Computed values

When Ag2HgSnS3Se [P1] is calculated with SevenNet-0 (machine-learned potential), the energy relative to the Cm order is 0.080 meV/atom.
We ran MACE-MPA-0 (machine-learned potential) on Al2Ga2N2PAs [Pm] (remark: doubtful: it relaxed to a cell whose proportions differ from the given one's by over 8%) and found that its energy relative to the Cm order is -10.25 meV/atom.
When MgZnS2 [P1] (P1-ordered) is calculated with GGA-PBEsol, the energy relative to the Cm order is 2.778 meV/atom.
We ran HSE on FeCo3Pd [P-1] (P-1 chemical order, 62% hetero-pairs) (remark: doubtful: it includes the strain energy of another functional's geometry) and found that its energy relative to the Cm order is -13.85 meV/atom.
We ran EAM (force field) on Pt3AgAu [Cm] (R3m-ordered) and found that its energy relative to the Cm order is 9.387 meV/atom.
When Ge2Bi2Te5 [P1] (P1 chemical order, 61% hetero-pairs) is calculated with LAK (remark: doubtful: it includes the strain energy of another functional's geometry), the energy relative to the Cm order is 6.569 meV/atom.
We ran r²SCAN+D3(BJ)-ATM on Cs2CdSnTeSe3 [Cmc2_1] (remark: doubtful: it includes the strain energy of another functional's geometry) and found that its energy relative to the Cm order is -4.679 meV/atom.
When Ag2CdSnSe3Te [Ama2] is calculated with HSE (remark: doubtful: it includes the strain energy of another functional's geometry), the energy relative to the Cm order is 62.88 meV/atom.
We ran MACE-MPA-0 (machine-learned potential) on BeZnSe2 [Pm] and found that its energy relative to the Cm order is 6.370 meV/atom.
We ran r²SCAN on Co2NiIr2Al5 [P-1] (P-1-ordered) (remark: doubtful: the cells may be in different spin or electronic states, so their differences needn't come from the stated change) and found that its energy relative to the Cm order is 20.15 meV/atom.
When Cu3AsSeS3 [Amm2] is calculated with mBEEF (remark: doubtful: it includes the strain energy of another functional's geometry), the energy relative to the Cm order is 1.627 meV/atom.
When Y2Au2ZnHg2 [P-1] (P-1 chemical order, 75% hetero-pairs) is calculated with HSE (remark: doubtful: it includes the strain energy of another functional's geometry), the energy relative to the Cm order is 0.122 meV/atom.
When Ru2PdNiSiGe3 [P1] (P1 order with 17% unlike pairs) is calculated with r²SCAN (remark: doubtful: a label or description may not fit the structure that was computed), the energy relative to the Cm order is -5.845 meV/atom.
When Cd2Zn2Hg2S3Se3 [P1] (P1 order with 50% unlike pairs) is calculated with MACE-MPA-0 (machine-learned potential), the energy relative to the Cm order is 2.829 meV/atom.
When Sn2GeTeSe3 [P1] (P1 order with 46% unlike pairs) is calculated with LDA (remark: doubtful: it includes the strain energy of another functional's geometry), the energy relative to the Cm order is 1.167 meV/atom.
We ran HSE on HfZr3Si8 [P-1] (remark: doubtful: it includes the strain energy of another functional's geometry) and found that its energy relative to the Cm order is 0.061 meV/atom.